With DFT-PBE, we obtain for Fe<sub>4</sub>CoCuNi<sub>2</sub> in P4/mmm (2 + 2 superlattice) a ΔE<sub>f</sub> of 0.02 eV per atom.

Calculations on a 2D form of InS with PET-OMat-S+D3(BJ) (machine-learned potential) yield a ΔE<sub>f</sub> of -0.54 eV per atom.

Calculations on Ta<sub>4</sub>NbVN<sub>6</sub> in P-6 (1 + 1 superlattice) with SevenNet-0 (machine-learned potential) yield a ΔE<sub>f</sub> of -0.91 eV per atom.

With PET-OMat-S (machine-learned potential), we obtain for CaLaPbSn<sub>5</sub> in Pmm2 (1 + 1 superlattice) a ΔE<sub>f</sub> of -0.46 eV per atom.

With TPSS, we obtain for a 2D form of GeSb<sub>2</sub>Te<sub>4</sub> (remark: doubtful: it includes the strain energy of another functional's geometry) a ΔE<sub>f</sub> of -0.11 eV per atom.

With AM05, we obtain for La2Pt2SiGe in Imm2 (1 + 1 superlattice) (remark: doubtful: it includes the strain energy of another functional's geometry) a ΔE<sub>f</sub> of -1.11 eV per atom.

Calculations on GeSiCSn in P3m1 with PET-MAD-S 1.6 (machine-learned potential) yield a ΔE<sub>f</sub> of 0.36 eV per atom.

With BLYP, we obtain for MnCoPtNi in Pmmm a ΔE<sub>f</sub> of -0.17 eV per atom.

Calculations on Mn<sub>2</sub>Pt<sub>3</sub>Ni<sub>3</sub> in Pmmm with revPBE (remark: doubtful: it includes the strain energy of another functional's geometry) yield a ΔE<sub>f</sub> of -0.27 eV per atom.

Calculations on ScGaInN<sub>3</sub> in Pm (1 + 1 superlattice) with SevenNet-l3i5+D3(BJ) (machine-learned potential) yield a ΔE<sub>f</sub> of -0.73 eV per atom.

Calculations on ordered Al<sub>0.5</sub>Ga<sub>0.5</sub>P<sub>0.5</sub>As<sub>0.25</sub>Sb<sub>0.25</sub> in C2 (1 + 1 superlattice) with DFT (r2SCAN) (remark: doubtful: it includes the strain energy of another functional's geometry) yield a ΔE<sub>f</sub> of -0.48 eV per atom.

With MACE-MPA-0 (machine-learned potential), we obtain for Ba2CoAgAs2 in Pmm2 a ΔE<sub>f</sub> of -0.61 eV per atom.

With MACE-MPA-0 (machine-learned potential), we obtain for ordered LaBr<sub>1.5</sub>Cl<sub>1.5</sub> in P-6 (1 + 1 superlattice) a ΔE<sub>f</sub> of -2.39 eV per atom.

Calculations on BaNi<sub>2</sub>As<sub>2</sub> in C2/m with revPBE (remark: doubtful: it includes the strain energy of another functional's geometry) yield a ΔE<sub>f</sub> of -0.61 eV per atom.

With DFT-PBEsol, we obtain for ordered SnTe<sub>0.25</sub>Se<sub>0.25</sub>S<sub>1.5</sub> in C2 (2 + 2 superlattice) a ΔE<sub>f</sub> of -0.27 eV per atom.

With DFT-PBEsol, we obtain for Si<sub>3</sub>CSn<sub>2</sub> in I-4m2 a ΔE<sub>f</sub> of 0.55 eV per atom.